First-principles data

compound	system	functional	remark	result
a-InGaZnO (In:Ga:Zn = 4:1:1)	O atom (bonded to 2 In and 1 Ga; 2.99 Å from the defect) at interstitial H (charge -1; as H on metal; nearest metals In at 1.8 Å, In at 2.0 Å, In at 2.9 Å, In at 3.0 Å and Ga at 3.0 Å)	r2SCAN	such values missed their lab check; a learned potential made the glass; usually not the lowest form at this charge	¹⁷O quadrupolar coupling constant C_Q 5.47 MHz; EFG asymmetry parameter η 0.64
gas-phase reaction BiH → Bi + H	-	ωB97M(2)//PBE0-D3(BJ)	not checked against measurements; spin-orbit coupling is treated only roughly	bond dissociation enthalpy (BDE) at 298 K 208.3 kJ mol⁻¹
the gas-phase reaction Hf(NMe2)3(OSiMe3) → Hf(NMe2)3 + OSiMe3	-	a collision-limit estimate on r2SCAN-D4//PBE0-D3(BJ)	not checked against measurements	upper limit of log10 k∞ (k∞ in s⁻¹) at 200 °C -42.7; upper limit of log10 k∞ (k∞ in s⁻¹) at 300 °C -31.8; upper limit of log10 k∞ (k∞ in s⁻¹) at 400 °C -24.2
gas-phase dissociative ionization e⁻ + Hf(OMe)4(NHMe2) → Hf(OMe)3(NHMe2)⁺ + OCH3 + 2 e⁻	-	r2SCAN-D4//ωB97X-D3(BJ)	not checked against measurements	thermochemical onset at 0 K 8.90 eV